{"compound": "clean m-ZrO2(-111)", "system": "surface Zr atom (bonded to 6 O, and to N of the adsorbate; 1.1 Å below the adsorbate-free surface's top heavy atom) beside intact adsorbed NH3, adsorption density 0.75 nm⁻²", "method": "r²SCAN on r²SCAN+rVV10 geometries", "ground-state partial charge on Zr from Bader analysis [e]": 2.65, "Q_Bader of Zr (final state, incl. core-hole charge) [e]": 2.69}